Computed values

Q: What does HSE give for Rh at the Ti position (Rh(Ti)) in tetragonal strontium titanate (I4/mcm, tetragonal) (charge +1, spin 1, about C1 symmetry, nucleus: Rh with 6 O at 1.86 to 1.99 Å, part of the defect and with the most spin) (remark: transition-metal guests' couplings missed their lab check; some of the distortion may be the host's own; the orbital term is left out, and may be large)?
A: The principal ¹⁰³Rh hyperfine value (smallest in size) is 15.5 MHz, the principal ¹⁰³Rh hyperfine value (middle in size) is 47.5 MHz, the principal ¹⁰³Rh hyperfine value (largest in size) is 47.6 MHz and the core-polarization part of the isotropic ¹⁰³Rh hyperfine coupling is 12.8 MHz.